DFT results

koechlinite (Bi2MoO6)
functional: r²SCAN+rVV10
heat of formation: -1.80 eV atom⁻¹

trigonal KBaIr (space group P-3m1, #164)
functional: r2SCAN meta-GGA
heat of formation: -0.20 eV atom⁻¹

Sc2SiO5 (space group C2/c)
functional: HSE06 hybrid DFT
heat of formation: -3.46 eV atom⁻¹

trigonal BaRe2O8 (barium perrhenate) (space group P-3m1, #164)
functional: r2SCAN meta-GGA
heat of formation: -2.17 eV atom⁻¹